Formula & Case & Functional & Remark & Core-level Mo 3d5/2 binding energy (from the Fermi level, calibrated to one measured line) [eV] & Core-level Mo 3d5/2 binding-energy shift (relative to the substrate's own line) [eV] \\
\hline
pristine molybdenum (110) substrate & surface Mo atom (bonded to 10 Mo, and to Hf of the adsorbate; 0.1 Å below the adsorbate-free surface's top heavy atom) beside intact adsorbed Hf(OiPr)4, at a coverage of 0.65/nm² & PBEsol ΔSCF on r²SCAN+rVV10 geometries & its lab check passed, but had no case like this & 227.43 & -0.47 \\